With r²SCAN+U, we obtain for ilmenite-type ZnMnO3 a density of 5.72 g/cm³ and an energy above competing phases of 8 meV/atom.

Calculations on BiTe (Fm-3m) with r²SCAN+rVV10 yield a density of 8.40 g/cm³, an energy above competing phases of 159 meV/atom, a cohesive energy of 2.60 eV/atom and a states at Fermi level of 0.70 per eV per atom. In the lab, BiTe (tsumoite, P-3m1) shows a density of 8.23 g/cm³ (calculated from X-ray cell).

Calculations on Na5Nd4Si4O16F (I-4) with r2SCAN yield a density of 4.60 g/cm³ and an energy above competing phases of -3 meV/atom.

Calculations on HoNiZnSi2 (P4/nmm) with r2SCAN yield a density of 7.28 g/cm³ and a states at Fermi level of 0.34 per eV per atom.

With r²SCAN+rVV10, we obtain for LiDy2TaO6 (P2_1/c) a density of 8.72 g/cm³ and an energy above competing phases of 20 meV/atom.

Calculations on K5OCl (C2/c) with r²SCAN+rVV10 yield a density of 1.52 g/cm³, an energy above competing phases of 71 meV/atom, a cohesive energy of 2.36 eV/atom and a states at Fermi level of 0.30 per eV per atom.

Calculations on TiNb6V4O14 (C2/c) with r²SCAN+U yield a density of 6.14 g/cm³ and an energy above competing phases of 33 meV/atom.

With r2SCAN, we obtain for pyrochlore Pb2Rh2O7 a density of 9.24 g/cm³, an energy above competing phases of -86 meV/atom and a cohesive energy of 4.39 eV/atom.